Simulation summary

Formula & Functional & Shortest bond from adsorbate P to surface Al [Å] & P-H bond length within the adsorbate [Å] \\
\hline
PH2 adsorbed on Al-terminated θ-CuAl2(001) & rev-vdW-DF2 & 2.41 & 1.43 \\